DFT results

AgLuSe$_{2}$ [#156]; r²SCAN+rVV10; mass per unit volume 7.31 g/cm^3; energy relative to competing phases 28 meV per atom; crystal binding energy relative to isolated atoms 4.62 eV/atom [measured: AgLuSe2 (orthorhombic, AgErSe2 type, P212121): density 7.64 g/cm³ (X-ray density)]
Mo2Al3B10 [R-3m]; r²SCAN; mass per unit volume 4.85 g/cm^3; energy relative to competing phases 42 meV per atom; crystal binding energy relative to isolated atoms 5.77 eV/atom; D(E$_{F}$) 0.30 per eV per atom
ScIrTe [#216]; r²SCAN+rVV10; mass per unit volume 9.78 g/cm^3; energy relative to competing phases 78 meV per atom; crystal binding energy relative to isolated atoms 5.78 eV/atom
CdI2-type germanium disulfide; r²SCAN+D4; mass per unit volume 3.80 g/cm^3; energy relative to competing phases 123 meV per atom [measured: GeS2 (orthorhombic, Fdd2): density 2.94 g/cm³ (single crystal)]
EuPaS$_{4}$ [#141]; r²SCAN; mass per unit volume 6.06 g/cm^3; energy relative to competing phases 66 meV per atom; crystal binding energy relative to isolated atoms 5.28 eV/atom
Ca$_{4}$Mg [#194]; r²SCAN; mass per unit volume 1.56 g/cm^3; energy relative to competing phases 86 meV per atom; crystal binding energy relative to isolated atoms 1.96 eV/atom; D(E$_{F}$) 1.00 per eV per atom
CsIrAs [P4/nmm]; r²SCAN+rVV10; mass per unit volume 6.69 g/cm^3; energy relative to competing phases 29 meV per atom; crystal binding energy relative to isolated atoms 4.27 eV/atom; D(E$_{F}$) 0.54 per eV per atom
NaSb(PO$_{4}$)$_{2}$ [#148]; r²SCAN; mass per unit volume 3.59 g/cm^3; crystal binding energy relative to isolated atoms 4.86 eV/atom
Nd$_{3}$AgSiSe$_{7}$ [#173]; r²SCAN+rVV10; mass per unit volume 6.28 g/cm^3; energy relative to competing phases -43 meV per atom
Cs$_{3}$BAs$_{2}$ [#14]; r²SCAN+rVV10; mass per unit volume 3.86 g/cm^3; energy relative to competing phases 21 meV per atom; crystal binding energy relative to isolated atoms 2.99 eV/atom [measured: Cs3BAs2 (monoclinic): density 3.929 g/cm³ (single crystal, X-ray density)]
MgMo$_{3}$S$_{4}$ [#1]; r²SCAN; mass per unit volume 5.06 g/cm^3; energy relative to competing phases -16 meV per atom; crystal binding energy relative to isolated atoms 4.79 eV/atom
RaZr$_{4}$S$_{8}$ [#166]; r²SCAN; mass per unit volume 3.87 g/cm^3; energy relative to competing phases -1 meV per atom; crystal binding energy relative to isolated atoms 5.63 eV/atom; D(E$_{F}$) 0.38 per eV per atom
Zr$_{3}$Ni$_{3}$Sb$_{4}$ [#220]; r²SCAN+rVV10; mass per unit volume 8.36 g/cm^3; energy relative to competing phases -5 meV per atom; crystal binding energy relative to isolated atoms 5.12 eV/atom
ZnGa2P4 [P21/c]; r²SCAN; mass per unit volume 3.90 g/cm^3; crystal binding energy relative to isolated atoms 3.37 eV/atom
K$_{2}$ZnO$_{2}$ [#72]; r²SCAN+rVV10; mass per unit volume 3.56 g/cm^3; energy relative to competing phases -19 meV per atom; crystal binding energy relative to isolated atoms 3.37 eV/atom [measured: density 3.36 g/cm³ (single crystal, directly measured, not X-ray)]
NaNbN2 [R-3m]; r²SCAN+rVV10; mass per unit volume 5.06 g/cm^3; crystal binding energy relative to isolated atoms 5.41 eV/atom
In3Pb [Pm-3m]; r²SCAN; mass per unit volume 8.27 g/cm^3; crystal binding energy relative to isolated atoms 2.48 eV/atom; D(E$_{F}$) 0.45 per eV per atom
Ca$_{3}$PdO$_{4}$ [#12]; r²SCAN; mass per unit volume 4.53 g/cm^3; energy relative to competing phases 90 meV per atom; crystal binding energy relative to isolated atoms 5.22 eV/atom
Rb$_{2}$CdGe$_{4}$ [#44]; r²SCAN+rVV10; mass per unit volume 3.80 g/cm^3; energy relative to competing phases 54 meV per atom; crystal binding energy relative to isolated atoms 2.87 eV/atom
scandium bismuthide [#194]; r²SCAN+rVV10; mass per unit volume 7.73 g/cm^3; energy relative to competing phases -187 meV per atom; crystal binding energy relative to isolated atoms 4.24 eV/atom; D(E$_{F}$) 0.20 per eV per atom
copper monotelluride [#194]; r²SCAN+rVV10; mass per unit volume 7.86 g/cm^3; crystal binding energy relative to isolated atoms 3.31 eV/atom; D(E$_{F}$) 0.472 per eV per atom [measured: CuTe (Pmmn): cohesive energy 578 kJ/mol (heats of formation); CuTe (orthorhombic, Pmmn): density 7.09 g/cm³ (298 K)]
MoCoZn2O6 [#146]; r²SCAN+U; mass per unit volume 5.92 g/cm^3; energy relative to competing phases 69 meV per atom
TcOs$_{3}$Pt$_{2}$Be$_{2}$ [#99]; r²SCAN; mass per unit volume 17.55 g/cm^3; energy relative to competing phases 124 meV per atom; crystal binding energy relative to isolated atoms 6.50 eV/atom; D(E$_{F}$) 0.49 per eV per atom
Ti$_{2}$Sn [#62], no spin; r²SCAN; mass per unit volume 6.48 g/cm^3; crystal binding energy relative to isolated atoms 4.55 eV/atom; D(E$_{F}$) 0.928 per eV per atom